{"compound": "Ca2PdP3", "space_group": "Fmmm", "method": "r2SCAN meta-GGA", "formation energy per atom [eV/atom]": -1.0}
{"compound": "BaAgCrTe3", "space_group": "P21/m", "method": "r2SCAN+rVV10", "effective mass of holes in the b direction [m_e]": 0.20, "effective hole mass mh along the reciprocal axis a* [m_e]": 0.93, "hole mass parallel to the c-axis [m_e]": 1.6}
{"compound": "ScMnAl5", "space_group": "P4/mmm", "method": "r2SCAN meta-GGA", "remark": "With all its spins parallel, the crystal lies 12 meV per spin above this order in r2SCAN, which is far less than in the model. So its spins don't follow the model, and none of these values can be relied on", "mean local plus induced spin moment per Mn atom [μB]": 2.36}
{"compound": "Sr2BiInS5", "space_group": "Cmc21", "method": "r2SCAN+rVV10 shifted to the HSE06 gap", "static index of refraction (electronic only)": 2.58, "optical permittivity ε_opt": 6.64, "n(589 nm)": 2.78, "long-wavelength birefringence": 0.089, "double refraction for 589 nm light": 0.125, "direct absorption onset at α = 1 μm⁻¹ [eV]": 2.91}
{"compound": "VMo2Rh3", "space_group": "Cmmm", "method": "r2SCAN meta-GGA", "real permittivity ε′ at 633 nm": -5.4, "imaginary part of the dielectric constant at a wavelength of 633 nm": 46}
{"compound": "Ba7SnBi2O2", "space_group": "I4/mmm", "method": "r2SCAN+rVV10", "EFG tensor eigenvalue Vzz for Sn [×10²¹ V/m²]": -0.64, "asymmetry parameter of the electric field gradient at Sn": 0.00, "EFG tensor eigenvalue Vzz for Bi [×10²¹ V/m²]": -12.7, "asymmetry parameter of the electric field gradient at Bi": 0.00, "magnitude of e²qQ/h at the Bi site [MHz]": 129, "Bi NQR frequency ν_NQR (highest line) [MHz]": 21.6}
{"compound": "AgIn3Sn", "space_group": "Fmmm", "method": "r2SCAN meta-GGA", "n(Ag 4d) per atom summed over filled states": 9.8, "EF-referenced center of mass of the occupied Ag 4d partial DOS [eV]": -5.47, "n(In 5s) per atom summed over filled states": 1.3, "EF-referenced center of mass of the occupied In 5s partial DOS [eV]": -4.98, "n(In 5p) per atom summed over filled states": 1.9, "EF-referenced center of mass of the occupied In 5p partial DOS [eV]": -3.48}
{"compound": "Th2TaVN6", "space_group": "P21/c", "method": "r2SCAN meta-GGA", "Fermi-level density of states g(EF) in the presence of SOC [per eV per atom]": 0.003}
{"compound": "Mn2HfGe4O12", "space_group": "P4/nbm", "method": "r2SCAN+U", "electron effective mass in the ab plane [m_e]": 0.39, "me* along c [m_e]": 0.40}
{"compound": "Ti6MnTe2", "space_group": "P-62m", "method": "r2SCAN meta-GGA", "average Ti Bader charge [e]": 0.94, "average Mn Bader charge [e]": -2.13, "average Te Bader charge [e]": -1.74}
{"compound": "Pd2Pt3Cu4", "space_group": "C2/m", "method": "r2SCAN meta-GGA", "perceptual lightness L*": 85, "color coordinate a*": 1, "CIELAB b*": 4, "CIE 1976 a,b chroma": 4}
{"compound": "La2Ni3RhAs4", "space_group": "P-4m2", "method": "r2SCAN meta-GGA", "⟨V_Bader⟩(La) [Å3]": 20.3, "⟨V_Bader⟩(Ni) [Å3]": 13.2, "⟨V_Bader⟩(Rh) [Å3]": 18.3, "⟨V_Bader⟩(As) [Å3]": 19.0}
{"compound": "TlSrFeCl5", "space_group": "C2/c", "method": "r2SCAN+U+rVV10", "absolute local spin moment on Fe including SOC [μB]": 3.52, "net spin magnetisation including spin-orbit coupling [μB per formula unit]": 4.00}
{"compound": "Ni9AlSb2", "space_group": "P4/mmm", "method": "r2SCAN meta-GGA", "unscreened Drude ħω_p [eV]": 2.43, "lowest unscreened intraband plasma energy over electric-field directions [eV]": 1.94, "first (lowest) plasmon energy [eV]": 17.52, "localised surface plasmon Q factor (−ε1/ε2) for 633 nm light": 0.55, "solar absorptivity of the opaque material [%]": 37, "luminous transmittance T_lum for a 10 nm thin film [%]": 24}
{"compound": "RuPd2Pt", "space_group": "P4mm", "method": "r2SCAN meta-GGA", "⟨V_Bader⟩(Ru) [Å3]": 13.3, "⟨V_Bader⟩(Pd) [Å3]": 14.7, "⟨V_Bader⟩(Pt) [Å3]": 15.8}
{"compound": "Ca2Rh3PdGa4", "space_group": "P-4m2", "method": "r2SCAN meta-GGA", "volume per atom [Å³/atom]": 18}
{"compound": "Ba2HoCu3O7", "space_group": "Pmmm", "method": "r2SCAN meta-GGA", "shortest Cu–O distance [angstrom]": 1.85, "shortest Ho–O distance [angstrom]": 2.37, "shortest Ba–O distance [angstrom]": 2.73}
{"compound": "Cr2TiTe6", "space_group": "C2/m", "method": "r2SCAN+rVV10", "stiffness coefficient c44 [GPa]": 21.9, "stiffness coefficient c55 [GPa]": 6.9, "stiffness coefficient c66 [GPa]": 7.7, "stiffness coefficient c15 [GPa]": -1.4, "stiffness coefficient c25 [GPa]": -0.9, "stiffness coefficient c35 [GPa]": 6.0}
{"compound": "PdTeI6", "space_group": "C2/m", "method": "r2SCAN+rVV10", "n(Pd 4d) per atom summed over filled states": 9.1, "band center ε_4d − E_VBM of occupied Pd states [eV]": -2.27, "n(Te 5s) per atom summed over filled states": 2.0, "band center ε_5s − E_VBM of occupied Te states [eV]": -11.83, "n(Te 5p) per atom summed over filled states": 3.2, "n(I 5p) per atom summed over filled states": 5.1}
{"compound": "Nb2RuB2", "space_group": "P4/mbm", "method": "r2SCAN meta-GGA", "remark": "metallic, and in good metals electrons carry most of the heat", "ratio of bulk modulus to shear modulus": 1.67, "longitudinal wave velocity [km/s]": 7.68, "transverse wave speed cT [km/s]": 4.43, "average acoustic velocity [km/s]": 4.91, "T_Debye [K]": 642, "minimal lattice thermal conductivity (k_min) [W m⁻¹ K⁻¹]": 1.8}
{"compound": "NaTl2MnCl6", "space_group": "I4/m", "method": "HSE06 hybrid DFT", "calculated Eg [eV]": 1.6}
{"compound": "LaCu2Ga", "space_group": "P63/mmc", "method": "r2SCAN meta-GGA", "n(La 5d) per atom summed over filled states": 2.2, "EF-referenced center of mass of the occupied La 5d partial DOS [eV]": -2.03, "n(La 4f) per atom summed over filled states": 0.2, "EF-referenced center of mass of the occupied La 4f partial DOS [eV]": -1.82, "n(Cu 3d) per atom summed over filled states": 9.7, "EF-referenced center of mass of the occupied Cu 3d partial DOS [eV]": -3.37}
{"compound": "La2Au3InGa4", "space_group": "P-4m2", "method": "r2SCAN meta-GGA", "average La Bader charge [e]": 1.60, "average Au Bader charge [e]": -1.26, "average In Bader charge [e]": 0.06, "average Ga Bader charge [e]": 0.13}
{"compound": "Ce5PrN6", "space_group": "C2/m", "method": "r2SCAN meta-GGA", "plasma energy ħω_p [eV]": 2.78, "Fermi velocity vF (rms) [×10⁵ m/s]": 2.34, "bulk resistivity × electron mean free path [×10⁻¹⁶ Ω m²]": 21.2, "lowest plasma frequency ωp [eV]": 2.62, "maximum Drude plasma frequency [eV]": 2.87, "ρ0λ along the best axis [×10⁻¹⁶ Ω m²]": 20.3}